First-principles data

Task: estimate the HSE result for a peroxide O-O bond arising from self-trapping of holes (net charge +2) in low-density InGaZnO₄ glass (ρ = 5.24 g·cm⁻³) (within a few Å of a VBM O site, initial bond lengths: O–Ga 1.88 Å, O–Zn 1.90 Å, O–In 2.06 Å) (remark: a learned potential made the glass; not checked against measurements, and a related check on crystals missed; one site in one model).
Answer: transition level ε(0/+2) measured down from the CBM 1.58 eV and transition level ε(0/+2) measured from the VBM 0.78 eV